## Ti3ZrSe8 (P-4m2)
PBEsol results
density of states within about 0.4 eV of the Fermi level: 0.427 states/eV per atom

## Al4PN3 (P-43m)
PET-OMAD-S (machine-learned potential) results
bulk modulus: 157 GPa

## Ti2ZrBa3O9 (Pmm2), at 16 GPa
r²SCAN results
longest distance from Zr to its first shell of neighbours: 2.088 Å
change in volume: -8.495 %

## WMoO6 (Cmm2), +1.5% uniaxial strain along [001]
PET-OMAD-S (machine-learned potential) results
energy relative to the unstrained cell: 0.882 meV/atom
uniaxial stress, positive in tension: 1.373 GPa